formula, symmetry, functional, result, experimental value
hexagonal FeN, P63mc, r2SCAN meta-GGA, mass density 5.24 g/cc; energy relative to competing phases 27 meV per atom; atomization energy per atom 4.85 eV/atom, -
orthorhombic kappa-Ga2O3, -, r2SCAN meta-GGA, mass density 6.13 g/cc; energy relative to competing phases 16 meV per atom; atomization energy per atom 4.91 eV/atom, "Ga2O3 (hexagonal): density 6440 kg/m³, or 6.44 g/cm³; Ga2O3 (β, monoclinic, C2/m): cohesive energy 4.9031 eV per atom (0 K)"
tetragonal IrTa9Sb2, P-4m2, r²SCAN+rVV10, mass density 16.12 g/cc; energy relative to competing phases 40 meV per atom; atomization energy per atom 7.62 eV/atom; D(EF) 0.63 per eV per atom, -
tetragonal VCu2NaO4, I-42m, r²SCAN+U, mass density 4.46 g/cc; energy relative to competing phases 39 meV per atom, -
triclinic Mn2Pb7Si6O21, P-1, r2SCAN meta-GGA, mass density 6.46 g/cc; energy relative to competing phases 18 meV per atom; atomization energy per atom 5.42 eV/atom, -
hexagonal Al2Ru, P6222, r2SCAN meta-GGA, mass density 6.23 g/cc; atomization energy per atom 5.24 eV/atom, Al2Ru (Fddd): density 6.206 g/cm³ (X-ray)
orthorhombic Pt2K2Ge, Immm, r2SCAN meta-GGA, mass density 7.40 g/cc; energy relative to competing phases 29 meV per atom; atomization energy per atom 3.76 eV/atom; D(EF) 0.44 per eV per atom, -
monoclinic PtMgO3, C2/m, r2SCAN meta-GGA, mass density 7.95 g/cc; energy relative to competing phases 106 meV per atom; atomization energy per atom 4.67 eV/atom, -